DFT results

Mg3HfZr12 (P4/mmm), neutral Mg-on-Zr antisite (site 5 of 5), 32-atom cell
functional: OFR2
density of states within about 0.4 eV of the Fermi level: 1.155 states/eV per atom

(11-20)-oriented BaLaTe₂ surface (R-3m), 7.0 Å film
functional: rMS-RPBEl
work function: 2.40 eV

Sr3PSb (Pmmn)
functional: PBEsol
transverse speed of sound in a polycrystal: 2.324 km/s
elastic Debye temperature: 238.8 K

Au₃Ag₂In (Pmmn)
functional: HSE06
computed band gap: 0.00 eV

Fe₄Co₂PtNi₉ (Pmmm)
functional: PET-OMat-S (machine-learned potential)
formation energy: -0.09 eV/atom

Rh₃Al₄ (R-3m)
functional: HSE12+SOC
density of states within about 0.2 eV of the Fermi level: 0.377 states/eV per atom

In₃Ga₄P₄As₃ (R3m), P-site Sn (Sn_P) (next to 4 In), 1 in 12
functional: r2SCAN+rVV10
remark: doubtful: the moment doesn't fit the electron count, so bands are partly filled on this k-mesh
computed gap between filled and empty levels: 0.000 eV

MgZnO2 (P2/m)
functional: DD-r2SCANH
computed widest gap near the Fermi level: 5.359 eV
computed gap between filled and empty levels: 5.359 eV
expt.: Mg0.5Zn0.5O (alloy): band gap 4.5 eV (film)

triclinic hilgardite (Ca₂H₂B₅O₁₀Cl) (P1), neutral vacancy on the O sublattice (V_O) (site 2 of 10), 40-atom cell, from the pure elements
functional: PBEsol+D3(BJ)
remark: doubtful: it includes the strain energy of another functional's geometry
formation energy: 6.45 eV

Pt₂CuIn₄ (R-3m)
functional: LDA
density of states within about 0.2 eV of the Fermi level: 0.444 states/eV per atom

CsCl-type RhIn, In-site Zr (Zr_In), 6.25% Zr
functional: PBEsol
density of states within about 0.4 eV of the Fermi level: 0.514 states/eV per atom

Cu₂ZnSiS₃Se (Ama2)
functional: vdW-DF
remark: doubtful: it includes the strain energy of another functional's geometry
formation energy: -0.52 eV/atom

Yb₂InGe₂ (P4/mbm)
functional: SOGGA
density of states within about 0.4 eV of the Fermi level: 0.446 states/eV per atom

Sr2CaMg3 (P4/mmm)
functional: MACE-MPA-0 (machine-learned potential)
remark: without LO-TO splitting
highest zone-center phonon: 177 cm-1

Hf5NbFe4 (P4/mmm), (101) surface, 12.2 Å film
functional: PBEsol
remark: doubtful
density of states within about 0.2 eV of the Fermi level: 0.856 states/eV per atom

ordered GeS₀.₂₅Se₀.₇₅ (Cmc2₁), nanosheet, 1 layer
functional: HSE06
ionization potential: 4.88 eV